DFT results

* B4-type AlN with 16.7% of its cation sites occupied by B, columnar dopant ordering along the c axis, Al₄₀B₈N₄₈ cell relaxed to zero stress, spatially uniform P reversal passing through the layered hexagonal configuration: r²SCAN+rVV10 (remark: not checked against measurements) switching barrier 390.9 meV per formula unit, energy of the reversed state relative to the start, with the dopants left in place 0.0 meV per formula unit
* bond-scission step acac(ad) → CH₃C(O)CHC(CH₂)O(ad) + H(ad) on the Pt(111) facet, acac: acetylacetonate: r²SCAN+rVV10//rev-vdW-DF2 (remark: the same calculation in rev-vdW-DF2 missed its lab check) activation barrier from the adsorbed reactant 0.66 eV
* one Cl atom replacing one O atom in amorphous Ga-Zn oxide (Ga:Zn atomic ratio 1:5), O site with Zn nearest neighbors at 1.96, 2.00, 2.02 and 2.03 Å before doping, E_C − E_F = 0, energies referred to ½Cl₂ and ½O₂: DFT-HSE06 (remark: a learned potential made the glass; not checked against measurements; one site in one model) formation energy (charge +1) 1.36 eV
* gas-phase ligand exchange Rh(cod)Cp + Al(CH3)3 → Rh(CH3)(cod) + Al(CH3)2Cp, cod: 1,5-cyclooctadiene: transition-state theory with Eckart tunneling on ωB97M-V//ωB97X-D3(BJ) (remark: not checked against measurements) log10 of the reaction probability per collision (100 °C, high-pressure limit) -20.6, log10 of the reaction probability per collision (200 °C, high-pressure limit) -16.0, log10 of the reaction probability per collision (300 °C, high-pressure limit) -13.4, log10 of the reaction probability per collision (400 °C, high-pressure limit) -12.2
* SiCl₂I⁻ formation by electron attachment to gas-phase SiCl₂BrI with loss of a neutral bromine atom: CCSD(T)//ωB97X-D3(BJ) (remark: not checked against measurements) thermochemical threshold energy at 0 K 0.72 eV
* amorphous Si₃N₄ surface with 4.3 NH₂ nm⁻² and 4.3 NH nm⁻², reaction [C4H10N]H* + Ru(EtCp)2 → [C4H10N]Ru(EtCp)* + EtCpH (Ru(EtCp)2 = bis(ethylcyclopentadienyl)ruthenium) at a full inhibitor layer of butylamine (bound by BuNH2 → C4H11N*; 1.7 per nm²), 1.16 nm² supercell: rev-vdW-DF2//r²SCAN+rVV10 (remark: not checked against measurements; its edge-sharing tetrahedra may be unusually reactive; one patch of a glass that a learned potential made; other bonds change too; the slab has a lower form) reaction energy (from the separated reactants to the separated products) 0.97 eV
* neutral He atom interacting with a neutral Mn atom in vacuum, vs. E_cm, classical scattering on the repulsive part of V(r), lowest state found: scalar-relativistic PBE0 (remark: not checked against measurements) momentum-transfer cross section (at 100 eV) 1.19 Å², momentum-transfer cross section (at 300 eV) 0.562 Å², momentum-transfer cross section (at 1000 eV) 0.220 Å², momentum-transfer cross section (at 3000 eV) 0.0742 Å²
* the gas-phase reaction SiH2I2 → SiI2 + H2: ωB97M-V//PBE0-D3(BJ) (remark: this method missed its lab check on main-group barriers) activation enthalpy at 298 K (one step) 262.2 kJ/mol
* reaction RuO4* → RuO3* + O* on Al-terminated RuAl(100) precovered with 2.8 CH3 per nm², surface cell area 1.07 nm²: RPBE//rev-vdW-DF2 (remark: the surface itself rearranges; the barrier may be too high, as the path starts above the reactants' lowest state) activation barrier from the adsorbed reactant 0.91 eV
* rhodium (Rh) (space group #225), Rh-site Zn impurity at the edge dislocation (b = 1/2⟨110⟩), b = 1/2⟨110⟩, line direction ⟨112⟩, slip plane (111), defect spacing of 9.3 Å along the line: DFT-PBEsol (remark: the same calculation in r2SCAN missed its lab check in other metals) binding energy to the dislocation (positive if they attract) 0.32 eV
* gas-phase dissociative ionization e⁻ + AlH2(NEtMe) → AlH2 + NEtMe⁺ (rearranged) + 2 e⁻: CCSD(T)//ωB97X-D3(BJ) (remark: not checked against measurements) thermochemical threshold energy at 0 K 9.32 eV
* wurtzite AlN (space group P63mc), interstitial Ni: DFT-HSE06 (remark: a lower state may be missing; less sure for a partly filled d or f shell; the host's gap may be too narrow; this method missed its lab check) transition level above valence band (+2/+1) 1.88 eV, transition level below conduction band (+2/+1) 3.72 eV, transition level above valence band (+1/0) 3.04 eV, transition level below conduction band (+1/0) 2.56 eV
* otherwise H-covered Si(110), reaction Si2H5* → SiH* + SiH4(g) (elimination from an adsorbed fragment; the group's SiH3 leaves with one of its own H atoms) at two bonded surface atoms (Si-Si2H5 and Si-H), 1.25 nm² cell: r²SCAN+rVV10 (remark: not checked against measurements) reaction energy (to the separated products) 2.15 eV
* fluorinated silicate glass (SiOF) containing 7 at.% F (Si₃₆F₈O₆₈ cell), one H2O molecule: PBE0-D3(BJ) on r²SCAN+rVV10 geometries (remark: not checked against measurements; the glass is a bond-switching model; in some cells one of the path's saddles is unconfirmed, so the barrier may be too low) barrier to permeation (highest point of the easiest path through the glass, relative to the free gas, median over 5 cells) 0.06 eV, barrier to diffusion (highest point of the easiest path through the glass, relative to the lowest site, median over 5 cells) 0.48 eV
* the gas-phase reaction Sc(NiPr2)3 → Sc(NiPr2)2 + NiPr2: a collision-limit estimate on ωB97M-V//PBE0-D3(BJ) (remark: not checked against measurements) log10 of an upper bound on the high-pressure rate constant in s⁻¹ (200 °C) -20.2, log10 of an upper bound on the high-pressure rate constant in s⁻¹ (300 °C) -12.9, log10 of an upper bound on the high-pressure rate constant in s⁻¹ (400 °C) -7.8
* an N dangling bond (backed by three Ga) near the interface of Si3N4 on the polar faces of Al0.25Ga0.75N, 0.9 Å into the Al0.25Ga0.75N from interface 2, the N face, (000-1), of Al0.25Ga0.75N against Si3N4, total charge 0, reaction: N-H + H′2 → N-H′ + HH′: RPBE (remark: one path at one site in one model; an end point may not be fully relaxed; not checked against measurements) energy of the initial state relative to the neutral passivated site alone and H2 in the gas 1.22 eV